{"formula": "alpha-silicon nitride", "case": "+1.5% biaxial strain in the (11-20) plane", "xc": "GFN1-xTB (tight binding)", "remark": "doubtful", "hole mass (harmonic mean over directions) [m_e]": 3.442}
{"formula": "Cd2Zn3S4Se", "sg": "R3m", "case": "at 1 GPa", "xc": "r2SCAN+rVV10", "hole mass (harmonic mean over directions) [m_e]": 0.365}
{"formula": "Zr3Si3N8", "sg": "R-3m", "xc": "DFT (PBEsol)", "hole mass (harmonic mean over directions) [m_e]": 0.626}
{"formula": "ordered Ge0.7Si0.3", "sg": "R3m", "case": "-1.6% biaxial strain in the (10-10) plane", "xc": "DFT (PBE)", "remark": "doubtful: the gap is so narrow that the bands may be inverted", "hole mass (harmonic mean over directions) [m_e]": 0.083}
{"formula": "ordered BaZr0.5Hf0.5O3", "sg": "P4/mmm", "case": "on the lattice of Ba2ZrTiO6", "xc": "DFT (PBEsol)", "remark": "doubtful", "hole mass (harmonic mean over directions) [m_e]": 1.105}
{"formula": "lithium zinc phosphide", "sg": "F-43m", "case": "+2.25% uniaxial strain along [110]", "xc": "WC", "hole mass (harmonic mean over directions) [m_e]": 0.219}
{"formula": "tungsten trisulfide", "sg": "P-421m", "case": "at 1 GPa", "xc": "PBE+D3(BJ)", "hole mass (harmonic mean over directions) [m_e]": 0.769}
{"formula": "B4 magnesium oxide", "xc": "DFT (PBEsol)", "hole mass (harmonic mean over directions) [m_e]": 0.972}
{"formula": "PbHgSSe", "sg": "P3m1", "xc": "DFT (PBE)", "remark": "doubtful: the gap is so narrow that the bands may be inverted", "hole mass (harmonic mean over directions) [m_e]": 0.165}
{"formula": "YTlOSe", "sg": "Pmm2", "xc": "DFT (PBEsol)", "remark": "doubtful", "hole mass (harmonic mean over directions) [m_e]": 0.501}
{"formula": "GaScAl2O6", "sg": "R3", "xc": "DFT (PBEsol)", "hole mass (harmonic mean over directions) [m_e]": 1.639}
{"formula": "LiCuCl2", "sg": "Pmn21", "xc": "DFT (PBE)", "remark": "doubtful", "hole mass (harmonic mean over directions) [m_e]": 1.627}
{"formula": "Be3CdS2Se2", "sg": "R3m", "xc": "DFT (PBEsol)", "hole mass (harmonic mean over directions) [m_e]": 0.474}
{"formula": "YIn2Al2N5", "sg": "Cm", "case": "-2% uniaxial strain along [010]", "xc": "DFT (PBE)", "hole mass (harmonic mean over directions) [m_e]": 1.275, "energy relative to the unstrained cell [meV/atom]": 3.415, "uniaxial stress, positive in tension [GPa]": -3.802}
{"formula": "SnMgO2", "case": "nanosheet, +2% biaxial strain in its plane", "xc": "DFT-LDA", "remark": "doubtful: it relaxed to a cell whose proportions differ from the given one's by over 8%", "hole mass (harmonic mean over directions) [m_e]": 1.199, "energy relative to the unstrained cell [meV/atom]": 5.217, "mean in-plane stress, positive in tension [N/m]": 3.217}
{"formula": "cadmium metastannate", "sg": "R32", "case": "-1.6% biaxial strain in the (11-20) plane", "xc": "DFT (PBEsol)", "remark": "doubtful", "hole mass (harmonic mean over directions) [m_e]": 1.604}
{"formula": "Ge2SiN4", "sg": "Cc", "xc": "r2SCAN meta-GGA", "remark": "doubtful", "hole mass (harmonic mean over directions) [m_e]": 1.304}
{"formula": "Li2NbAsO6", "sg": "R3", "xc": "mBJ", "remark": "doubtful", "hole mass (harmonic mean over directions) [m_e]": 3.663}
{"formula": "AgAsO3", "sg": "R3m", "xc": "r2SCAN meta-GGA", "remark": "doubtful", "hole mass (harmonic mean over directions) [m_e]": 2.714}
{"formula": "ordered Sn0.5Ge0.25Si0.25O2", "sg": "Cmm2", "xc": "mBJ", "hole mass (harmonic mean over directions) [m_e]": 1.914}
{"formula": "MgCdZn2S4", "sg": "P3m1", "case": "+1.5% biaxial strain in the (0001) plane", "xc": "r2SCAN meta-GGA", "hole mass (harmonic mean over directions) [m_e]": 0.584, "energy relative to the unstrained cell [meV/atom]": 3.564, "mean in-plane stress, positive in tension [GPa]": 1.718}
{"formula": "barium manganite", "sg": "R3m", "case": "+4.5% biaxial strain in the (0001) plane, other dimensions held", "xc": "r2SCAN meta-GGA", "hole mass (harmonic mean over directions) [m_e]": 2.563, "largest spin moment on one atom [μB]": 2.817, "energy relative to the unstrained cell [meV/atom]": 41.03, "mean in-plane stress, positive in tension [GPa]": 10.51, "experiment": "unstrained BaMnO3 (hexagonal, P63/mmc): ordered moment 3 μB (for Mn, 1.8 K)"}
{"formula": "Ba2Bi2Se5", "sg": "P-3m1", "xc": "LDA (VWN)", "hole mass (harmonic mean over directions) [m_e]": 0.508}
{"formula": "cubic perovskite CaSnO3", "sg": "Pm-3m", "xc": "DFT (PBE)", "remark": "doubtful", "hole mass (harmonic mean over directions) [m_e]": 1.021}